Simulation summary

Formula; Theory; Remark; Rh–C distance in the transition state, breaking bond [angstrom]; Total net Bader charge of the adsorbed species in the TS geometry [e]; Zero-point vibrational energy correction to the forward reaction barrier [eV]
ligand-dissociation step Rh(cyclo[CCHCHCHCH])(CO)₂* ⟶ Rh(CO)₂* + cyclo[CCHCHCHCH]* at the Rh(211) surface; rev-vdW-DF2; "the saddle has no imaginary mode on a rigid slab; the barrier may be too low, as DFT didn't follow the whole path"; 2.85; -0.69; -0.02